Calculations on Ti$_{3}$Ru(010) surface (Immm) (6.7 Å film) with hybrid DFT (HSE06) yield a theoretical band gap of 0.00 eV.
With DFT (r2SCAN), we obtain for TaNbO$_{5}$(010) surface (P2$_{1}$/m) (9.6 Å film) a mean nearest-neighbour (NN) spacing of 1.877 Å, a film thickness measured between the outermost atomic centers of 8.620 Å and a closest atom–atom distance of 1.777 Å.
With MACE-MPA-0 (machine-learned potential), we obtain for the (100) surface of Ca2Pt2Ge (Fdd2) (4.9 Å film) a surface energy per unit area of 0.98 J/m2.
With OFR2, we obtain for Sc$_{3}$AsTe(100) surface (P2$_{1}$/m) (19.2 Å film) a density of states within about 0.2 eV of the Fermi energy of 0.961 states/eV per atom.
Calculations on ScNiAl$_{4}$(110) surface (P2$_{1}$/m) (3.8 Å film) with r2SCAN+rVV10 yield a work function φ of 4.27 eV.
Calculations on a neutral vacant Ba site (VBa) in BaAg$_{2}$Sn$_{3}$ (P6/mmm) (36-atom cell) with DFT-PBEsol yield a density of states within about 0.4 eV of the Fermi energy of 0.369 states/eV per atom.
With r2SCAN+D3(BJ), we obtain for neutral antisite W on the Te sublattice (WTe) (site 3 of 3) in W$_{3}$MoS$_{5}$Te$_{3}$ (Cm) (24-atom cell) (remark: doubtful: the moment doesn't fit the electron count, so bands are partly filled on this k-mesh) a net spin magnetisation per cell of 0.797 μB and a maximum local spin moment of 0.426 μB.
With vdW-DF-C09, we obtain for Pd$_{3}$Ni$_{2}$(110) surface (C2/c) (8.2 Å film) a density of states within about 0.2 eV of the Fermi energy of 1.679 states/eV per atom, a near-E$_{F}$ spin polarization of -76.35 % and a maximum local spin moment of 0.947 μB.
With hybrid DFT (HSE06), we obtain for Cd$_{2}$Hg$_{4}$Se$_{5}$S (P1) (remark: doubtful: it includes the strain energy of another functional's geometry) a ΔH$_{mix}$ relative to CdHg$_{2}$Se$_{3}$ (Cc) and CdHg$_{2}$S$_{3}$ (Cc) of 3.461 meV atom⁻¹.
Calculations on a neutral S vacancy (site 4 of 6) in TiSn3S6Se2 (P3m1) (36-atom cell) with DFT (LDA) (remark: doubtful: the moment doesn't fit the electron count, so bands are partly filled on this k-mesh) yield a theoretical energy gap between occupied and unoccupied states of 0.000 eV.
Calculations on P substituting for Se (PSe) (next to 1 Mn and 2 Pt) in a sheet of MnPt$_{2}$Se$_{6}$ (1 in 18) with DFT (r2SCAN) (remark: doubtful) yield an E$_{vac}$ − E$_{VBM}$ of 5.63 eV.
Calculations on Sb substituting for S (SbS) in TaPt$_{2}$SSe$_{5}$ (P3m1) (1 in 4) with sX-LDA yield a density of states within about 0.4 eV of the Fermi energy of 0.267 states/eV per atom.
With DFT-PBEsol, we obtain for LaNiO$_{6}$I(11$\bar{2}$0) surface (P312) (5.2 Å film) a surface energy per unit area of 0.72 J/m2.
Calculations on Ti$_{5}$CuAl$_{4}$(101) surface (P4/mmm) (11.1 Å film) with DFT (r2SCAN) yield a density of states within about 0.2 eV of the Fermi energy of 0.910 states/eV per atom.
With hybrid DFT (HSE06), we obtain for As substituting for Sn (AsSn) in Ti$_{2}$SnN (P6$_{3}$/mmc) (1 in 8) (remark: doubtful) a substitution energy E$_{sub}$ of -0.28 eV.
With rev-vdW-DF2, we obtain for HfSeTe (P21/m) a density of states within about 0.2 eV of the Fermi energy of 0.149 states/eV per atom.